When K2Pb2S3 (space group C2/m) is calculated with DFT (PBEsol), the transverse speed of sound in a polycrystal is 1.478 km/s and the elastic Debye temperature is 154.2 K.
When Co₄La₂SiGe₃ (space group Amm2) is calculated with SevenNet-l3i5 (machine-learned potential), the transverse speed of sound in a polycrystal is 2.343 km/s and the elastic Debye temperature is 304.4 K.
When NiCoMg₄O₆ (space group C2/m) is calculated with MACE-MPA-0 (machine-learned potential), the transverse speed of sound in a polycrystal is 4.781 km/s and the elastic Debye temperature is 739.3 K.
When Pb3Zn2S5 (space group C2/m) is calculated with DFT (PBEsol), the transverse speed of sound in a polycrystal is 1.686 km/s and the elastic Debye temperature is 193.1 K.